Computed values

At the r2SCAN-D4/SMD//B3LYP-D4 level, Si-O bond breaking by H₃PO₄(aq) in SiO₂ modeled as a Si(OSiH₃)(OH)₂-OSiH₃ cluster (4 further explicit waters, etchant at 1 mol/L, associative path) (remark: this method missed its lab check) shows a Gibbs energy of the reactant complex relative to the separated reactants (25 °C) of 9.2 kJ/mol, a Gibbs energy of the first transition state relative to the separated reactants (Si-O forms, 25 °C) of 50.4 kJ/mol, a Gibbs energy of the first intermediate relative to the separated reactants (adduct, 25 °C) of 44.0 kJ/mol, a Gibbs energy of the second intermediate relative to the separated reactants (adduct, 25 °C) of 65.9 kJ/mol and a Gibbs energy of the product complex relative to the separated reactants (25 °C) of 22.3 kJ/mol.
According to RPBE, a single Cu adatom on V(110) (remark: the same calculation in r2SCAN+rVV10 missed its lab check on barriers; the slab's magnetism may be an artefact) has a hopping diffusion barrier in the easiest direction of 0.191 eV.
According to HSE, S_Te defect in a free-standing GaTe monolayer has a most stable charge with Fermi level in mid gap of 0.00 e and an only stable charge of 0.00 e.
At the r²SCAN level, Ti diffusing by the vacancy mechanism in hafnium diboride [P6/mmm, #191] (on Hf's site, paired with a vacancy of Hf) (remark: not checked against measurements; may not be converged with the cell's size) shows a solute-vacancy binding energy (positive if they attract) of 0.00 eV.
According to HSE06 ΔSCF on r2SCAN geometries, a Ga atom (neighbours O at 1.95, 1.97, 1.98 and 2.12 Å; H at 1.59 Å; nearest metal Ga at 3.02 Å; 1.59 Å from the defect) at an O vacancy holding two H (charge 0; as two H on metals; the missing O was bonded to 3 Ga; nearest metals Ga at 1.9 Å, Ga at 2.3 Å, Ga at 2.4 Å, Ga at 2.9 Å and Ga at 3.0 Å) in amorphous In-Ga oxide (In:Ga = 1:2) (remark: not checked against measurements; a learned potential made the glass) has a core-level Ga 2p binding-energy shift (relative to its element's mean in the defect-free film) of -0.14 eV.
At the TASK level, interstitial O near the interfaces of SiO₂ on 4H-SiC(0001) and (000-1) (0.6 Å into the amorphous SiO2 from interface 2, the C face, (000-1), of 4H-SiC against SiO2, bonded to 1 C + 2 Si at charge +2, bonded to 2 Si at charge -2) (remark: one site in one model; a metastable level in HSE06; its depth differs with its charge; the same calculation in HSE06 missed its lab check) shows a transition level above valence band of 4H-SiC (+2/+1) of 0.27 eV.
At the LAK ΔSCF on r2SCAN geometries level, a Ga atom (with a share of the trapped electrons; neighbours O at 1.86, 1.87 and 1.89 Å; H at 1.53 Å; nearest metal Zn at 2.90 Å; 1.53 Å from the defect) at an O vacancy with one H 3.9 Å away (charge -1; as H on metal; the missing O was bonded to 3 Ga; the metals nearest to the vacant site are Ga at 1.3 Å, Ga at 1.5 Å, Zn at 1.8 Å, Zn at 3.2 Å and Zn at 3.3 Å) in amorphous gallium zinc oxide with an atomic Ga:Zn ratio of 1:1 (remark: not checked against measurements; a learned potential made the glass; metals trap two of the electrons; without the cell's charged background, about 0.2 eV higher per unit of positive charge) shows a core-level Ga 2p binding-energy shift (relative to its element's mean in the defect-free film) of -0.32 eV.
According to ωB97M-V/SMD//B3LYP-D4, the first intermediate in the aqueous cleavage of the Ti-O bond of TiF3-OSi(OH)3 (a cluster model of a silicate of Ti) by HF (3 further explicit waters, etchant at 1 mol/L, a path on which the metal first binds the new group; at this point: with the bond whole and a new group other than water on the metal) has a Ti-O Wiberg bond order (bond to the leaving group) of 0.94, an intrinsic atomic orbital charge on the central Ti of 1.62 e and an intrinsic atomic orbital charge on the leaving O of -0.86 e.
According to r²SCAN, the recoil ejection of Br from the surface of rearranged form of bare monoclinic HfO2(001), then modified (O replaced by 2 Br: 0.9 per nm²) (kick along the outward normal to the Br atom, which has 3 Br-Hf bonds to the surface and lies 0.69 Å below the highest atom, 1.06 nm² cell at 0 K) (remark: on a coarse k-mesh that may miss the band edges) has a calculated band gap of the slab (before the kick) of 3.99 eV.
According to PBEsol on rescaled r2SCAN geometries, a freestanding 0.56-nm-diameter nanowire oriented along the [110] direction of zirconium trialuminide [I4/mmm, #139] (D023 structure, 8 atoms per repeat, as Al6Zr2, 300 K, current along the wire) (remark: not checked against measurements; partly reconstructed from the ideal cut) has a ballistic conductance of 2.62 G₀, a ballistic conductance per cross-sectional area of 0.839 ×10¹⁵ S/m², a ratio to the bulk's ballistic conductance per area of 1.93, a ratio to the bulk's conductivity (at the same constant relaxation time) of 1.94 and a share of the ballistic conductance in the majority spin channel of 57 %.
At the r2SCAN+rVV10 level, the reaction O-H* + O-In(acac)2* → (O)2In(acac)* + Hacac (later ligand exchange; following O-H* + In(acac)3 → O-In(acac)2* + Hacac; the grafted In is bonded to one O and one OH of the surface) on bixbyite-structure In₂O₃(111) surface hydroxylated with 3.4 bridge-bonded OH per nm² (1.78 nm² cell) (remark: not checked against measurements; may be largely strain) shows a reaction energy (to the separated products) of 2.57 eV, a reaction energy (to the adsorbed products, before desorption) of 1.49 eV and a desorption energy of the gaseous product of 1.08 eV.
At the transition-state theory with Eckart tunneling on PW6B95-D3(BJ)//ωB97X-D3(BJ) level, the reaction of GeCl₂(OCH₃)₂ with CH₃OH to form GeCl(OCH₃)₃ and HCl in the gas phase (remark: the same calculation in ωB97M-V missed its lab check on rates) shows a log10 of the rate constant in cm³ molecule⁻¹ s⁻¹ (100 °C, high-pressure limit) of -23.2, a log10 of the rate constant in cm³ molecule⁻¹ s⁻¹ (200 °C, high-pressure limit) of -21.4, a log10 of the rate constant in cm³ molecule⁻¹ s⁻¹ (300 °C, high-pressure limit) of -20.2 and a log10 of the rate constant in cm³ molecule⁻¹ s⁻¹ (400 °C, high-pressure limit) of -19.3.
At the HSE06 on r2SCAN geometries level, a Zn atom (bonded to 4 O; 3.88 Å from the defect) (the lower in coupling of 2 such) at an O vacancy (charge 0; the missing O was bonded to 4 Zn; nearest metals Zn at 1.5 Å, Zn at 1.5 Å, Zn at 1.9 Å, Zn at 2.4 Å and Zn at 3.4 Å) in amorphous gallium zinc oxide with an atomic Ga:Zn ratio of 1:5 (remark: such values missed their lab check; a learned potential made the glass) shows a quadrupole coupling C_Q of ⁶⁷Zn of -13.6 MHz.
At the ωB97M-V/SMD//B3LYP-D4 level, Sc-N bond breaking by H₃PO₄(aq) in ScN modeled as a ScCl₂(H₂O)-NHSc(OH)₂(H₂O) cluster (3 further explicit waters, etchant at 1 mol/L, a path on which the metal first binds the new group) (remark: this method missed its lab check; no saddle was found, so a constrained structure stands in for it; includes the metal's uptake of water; the metal may hold too few waters; forms with a further bridge, which can be much lower, were left out) shows a Gibbs energy of the second transition state relative to the separated reactants (Sc-N breaks, 25 °C) of -96.7 kJ/mol.
According to HSE, a Si atom (bonded to 3 N at 1.63 to 1.66 Å; 0.0 Å from the defect's centre; 4.9 Å into the amorphous Si3N4 from the interface at the N face (000-1) of GaN) at a Si dangling bond (backed by three N) (charge +1; 4.9 Å into the amorphous Si3N4 from the interface at the N face (000-1) of GaN) in a stack of Si₃N₄ on polar-face GaN (remark: one small model of the interface) has an intrinsic-atomic-orbital (IAO) charge of Si (ground state) of 1.49 e.
At the r2SCAN+rVV10 level, the reaction O-Ru(C5H5)* + O3 → O-Ru(C5H5O3)* (oxidant's insertion; following O-H* + RuCp2 → O-Ru(C5H5)* + CpH; the grafted Ru is bonded to one O and one OH of the surface) on alpha-cristobalite SiO₂ (101) surface, single silanol coverage 4.9 /nm² (1.63 nm² cell) (remark: the surface has already gained unpaired spins) shows a zero-point correction to the adsorption energy before reaction of 0.06 eV.
At the r²SCAN level, a Zn atom (bonded to 4 O and 1 H; to 5 O without the defect; 2.16 Å from the defect) at an O vacancy holding one H (charge +1; as H on metal; the missing O was bonded to 1 In and 3 Zn; nearest metals In at 1.8 Å, Zn at 2.1 Å, Zn at 2.2 Å, Zn at 2.2 Å and In at 3.3 Å) in amorphous indium zinc oxide with an atomic In:Zn ratio of 1:3 (remark: not checked against measurements; a learned potential made the glass; without the cell's charged background, about 0.2 eV higher per unit of positive charge; with the core hole its sign may differ) shows an initial-state Zn 1s binding-energy shift (relative to its element's mean in the defect-free film) of 0.01 eV and an initial-state Zn 1s binding-energy shift (relative to the same atom without the defect) of 0.37 eV.
At the rev-vdW-DF2 level, N₂H₄ adsorbed on a (111) iridium surface already carrying 1.9 acetylacetonate groups per square nanometer (1.61 nm² cell, acac: acetylacetonate) (remark: this method missed its lab check on clean surfaces; the clean surface's cell may differ in width) shows a change in adsorption energy from the clean surface (positive if weaker) of 0.13 eV.
At the r2SCAN+rVV10 level, a single lead atom on the (111) face of nickel (remark: this method missed its lab check on metal adatoms) shows an adsorption energy from the free atom (negative if bound) of -4.134 eV.
According to HSE, a P atom occupying a N lattice site adjacent to a Ga self-interstitial in wurtzite gallium nitride (net spin 0 μB at charge +3 and 1 μB at charge +2, in a metastable form at charge +3) (remark: one charge is never the lowest (negative U); such barriers missed their lab check, and real ones can be far lower) has a Marcus capture barrier (electron capture at charge +3) of 0.10 eV, a classical capture barrier from the configuration-coordinate curves (hole capture at charge +2) of 0.47 eV and a Marcus capture barrier (hole capture at charge +2) of 0.38 eV.
According to harmonic transition-state theory on r2SCAN+rVV10//rev-vdW-DF2, the reaction TaH3(cyclo[CCHCHCHCH])(Cp)* → TaH3(Cp)* + cyclo[CCHCHCHCH]* on N-terminated ε-TaN(10-11) (remark: the same calculation in rev-vdW-DF2 missed its lab check on barriers; the saddle has no imaginary mode on a rigid slab; the barrier may be too low, as DFT didn't follow the whole path) has a log10 of the backward rate constant in s⁻¹ (300 °C, per site at unit coverages) of -1.1.
At the HSE level, a Ca atom occupying an Al lattice site adjacent to a Zr atom occupying an Al lattice site in alpha-alumina [R3̄c, #167] (charge +1, spin 1/2, about C1 symmetry, nucleus: Al with 6 O at 1.85 to 1.98 Å, 1.87 Å from the atom with the most spin) (remark: the isotropic part lacks core polarization) shows a principal ²⁷Al hyperfine value (smallest in size) of -10.1 MHz, a principal ²⁷Al hyperfine value (middle in size) of -12.0 MHz and a principal ²⁷Al hyperfine value (largest in size) of -12.7 MHz.
According to GGA-PBEsol, the band of the bend of OH bonded to Ga (the higher in wavenumber of 2 such; one mode per cell) at the reacting site before the step O-H* + O-AlCl2* → (O)2AlCl* + HCl (earlier: AlCl3 monomer binds at O-H and loses Cl as HCl) on a-InGaZnO₄ surface at a coverage of 6.9 OH/nm² (1.2 nm² cell) (remark: such values missed their lab check in r2SCAN+rVV10; one small patch, and a learned potential made the glass; other bonds also changed, which the equation doesn't show) has a harmonic wavenumber of 860 cm-1.
According to r²SCAN, an O atom (bonded to 3 In at 2.08 to 2.16 Å) in amorphous indium gallium oxide with an atomic In:Ga ratio of 3:1 (defect-free, quenched sample 7) (remark: such values missed their lab check; a learned potential made the glass) has a quadrupole coupling C_Q of ¹⁷O of 4.60 MHz and a field-gradient asymmetry η of 0.78.
According to HSE06 ΔSCF on r2SCAN geometries, Mg on Sc's site next to a vacancy of O in cubic Sc2O3 [Ia-3] (charge +1, on the Sc site with 6 O at 2.08 to 2.16 Å, atom: Mg with 5 O at 2.00 to 2.11 Å, part of the defect) (remark: such values missed their lab check, which had only other elements; the frozen core may make Mg's shifts 10 to 20% too large) has a core-level Mg 2p binding-energy shift (relative to Mg on Sc's site at charge -1) of 0.46 eV.
At the r2SCAN+rVV10 level, a free-standing Hf₀.₅Zr₀.₅O₂ slab (parent phase: monoclinic P21/c, orientation: (001), cation layers: 6) (Hf and Zr in alternate planes, 2×1 cell, bare, doped with 1 Y for Hf and 1 interstitial H per 53 Å² cell, dopants in the second cation layer at the face with the lower vacuum level before doping) (remark: not checked against measurements; includes a move of the H to the surface) shows a mean effective coordination number of Y of 6.5, a mean bond length of Y of 2.256 Å, a mean Bader charge of Y of 2.24 e, a shortest distance from Y to H of 4.91 Å and a mean change in the bond vectors far from the dopants of 0.01 Å.
According to harmonic transition-state theory on optB88-vdW//rev-vdW-DF2, the reaction Ti(CH3)Cl3* → TiCl3* + CH3* on Al-terminated Al3Ti(110) precovered with 10.7 C per nm² (1.4 nm² cell) (remark: the same calculation in rev-vdW-DF2 missed its lab check on clean surfaces' barriers; the surface itself rearranges; the layer rearranges into a lower form than its reference; an adsorbed state may be short-lived; it may split as it lands; the layer has a lower arrangement that the search missed; counts from the reactant's rearranged layer; the top may be too high, as its layer is in a higher form than the reactant's; may include a further rebuilding of the surface) has a log10 of the forward rate constant in s⁻¹ (200 °C) of 7.6, a log10 of the forward rate constant in s⁻¹ (300 °C) of 8.7 and a log10 of the forward rate constant in s⁻¹ (400 °C) of 9.4.
According to HSE, a Li atom occupying a Ga lattice site adjacent to a Zr atom occupying a Ga lattice site in monoclinic gallium oxide (charge 0, spin 1/2, on the Ga site with 4 O at a mean 1.84 Å and the Ga site with 6 O at a mean 2.00 Å, about C1 symmetry, nucleus: Li with 4 O at 1.86 to 1.94 Å, part of the defect, 1.94 Å from the atom with the most spin) has a principal ⁷Li hyperfine value (smallest in size) of 2.78 MHz, a principal ⁷Li hyperfine value (middle in size) of -5.39 MHz and a principal ⁷Li hyperfine value (largest in size) of -6.22 MHz.
According to RPBE on r2SCAN geometries, Be impurity in tungsten carbide [P6̄m2, #187] (rich limits set by the pure elements or spontaneous vacancies, ignoring other compounds) (remark: the same calculation in r2SCAN missed its lab check; may not be converged with the cell's size; this route is in doubt) has an equilibrium activation energy of diffusion by W vacancies, from its most stable site (W-rich) of 11.94 eV and an equilibrium activation energy of diffusion by W vacancies, from its most stable site (C-rich) of 11.13 eV.
According to optB86b-vdW on r2SCAN geometries, migration of the Li interstitial in titanium monosilicide [Pnma, #62] (axes b < c < a) (remark: not checked against measurements) has a migration barrier (along [010]) of 1.61 eV, a migration barrier (in all three dimensions) of 2.03 eV and a solution energy at the highest saddle (against bulk Li) of 4.26 eV.
According to GGA-PBEsol, the band of the antisymmetric N-H stretch of hydrogen-bonded NH2 bonded to Si (one mode per cell) at the reacting site after the step N-H* + HfCl4 → N-HfCl3* + HCl on amorphous Si3N4 with 4.3 NH2 and 4.3 NH per nm² (1.2 nm² cell) (remark: not checked against measurements; one small patch, and a learned potential made the glass; the product may have lower forms) has an infrared intensity (per cell, field normal to the surface) of 6.2 km/mol.
At the r2SCAN ΔSCF on r2SCAN+rVV10 geometries level, a C atom (bonded to 3 H and C; one of 3 alike) of intact adsorbed SiH3(NiPr2) on pristine C54 TiSi₂(001) (coverage 0.64 per nm²) (remark: not checked against measurements; the thin slab distorts; the surface is metastable, as it has a lower form; a bond of the surface opens) shows an initial-state part of the C 1s shift (relative to C bonded to 3 H and C in gaseous SiH3(NiPr2), after adding the adsorbate-free surface's work function) of -0.02 eV.